DFT results

Formula	Symmetry	System	Theory	Result
Hf2ZrTiSe8	P2/m	sheet, 1 layer	HISS+SOC	theoretical bandgap energy 1.01 eV
Ga<sub>2</sub>Cu<sub>3</sub>Pd<sub>4</sub>	-	(10-10) slab, approximately 7 Å thick, indexed in the ordered unit cell, with Mn on the outermost Cu sites	DFT-HSE06	work function φ 4.25 eV